{"compound": "CuCoO4", "space_group": "Cmmm", "system": "in the IrCuO4 lattice", "method": "r2SCAN-L", "net magnetization [μB per atom]": 0.6}
{"compound": "MoPt3Cu2", "space_group": "P4/mmm", "system": "+0.5% biaxial strain in the (001) plane", "method": "r2SCAN-L", "average DOS within approximately ±0.2 eV of the Fermi level [states/eV per atom]": 0.627, "energy relative to the unstrained structure [meV atom⁻¹]": 0.438, "mean in-plane stress σ∥ (positive = tensile) [GPa]": 1.097}
{"compound": "Tl3ScC3", "space_group": "P63/mmc", "method": "rev-vdW-DF2", "average DOS within approximately ±0.4 eV of the Fermi level [states/eV per atom]": 0.236}
{"compound": "PbCdK2", "space_group": "Cmcm", "method": "GGA-PBEsol", "lowest ω_opt(Γ) (< 0 if imaginary) [cm^-1]": 39.01}